Simulation summary

Task: estimate the r2SCAN+rVV10 result for As8 Ba3 Ca1 Ce4 in R-3m.
Answer: cell volume per atom 29.7 A^3/atom

Q: What does Boltzmann equation in the hybrid HSE06 give for Li4 Nb3 O12 Ta1 in R3?
A: The ratio of coherences' conductivity κC to total lattice thermal conductivity at 300 K (Boltzmann equation, HSE06) is 19.36 %, the HSE06 Boltzmann-transport lattice thermal conductivity anisotropy (highest/lowest direction) at 300 K is 1.11, the lowest principal lattice thermal conductivity (LTC) at 300 K from an HSE06 phonon BTE calculation is 3.16 W m⁻¹ K⁻¹, the HSE06-BTE average phonon linewidth normalized by frequency at 300 K is 3.44 % and the κl,avg (HSE06, T = 300 K) is 3.3 W m⁻¹ K⁻¹.

Q: What does DFT-HSE06 give for ScMgPtIn in F-43m?
A: The enthalpy of formation is -0.76 eV atom⁻¹.

Task: estimate the r2SCAN+rVV10 result for B6 Li1 Sn1 in Cmce.
Answer: calculated E_gap 1.70 eV